Simulation summary

Mn(O2)(OH)2·2H2O (space group P21/c) was studied in r²SCAN+U+rVV10, where its E_f equals -1.08 eV per atom.